First-principles data

1. FeMg7O16Si4 [No. 2]: r2SCAN+U average on-site IFC (Mg) 166 N/m, average on-site IFC (Fe) 187 N/m, average on-site IFC (Si) 749 N/m, average on-site IFC (O) 295 N/m
2. RhSnZr [No. 190]: DFT (r2SCAN) root-mean-square displacement of zirconium along the c axis at 298 K 0.075 Å, rms thermal displacement of Zr atoms normal to the c axis at 298 K 0.079 Å, root-mean-square displacement of rhodium along the c axis at 298 K 0.086 Å, rms thermal displacement of Rh atoms normal to the c axis at 298 K 0.071 Å, root-mean-square displacement of tin along the c axis at 298 K 0.077 Å, rms thermal displacement of Sn atoms normal to the c axis at 298 K 0.071 Å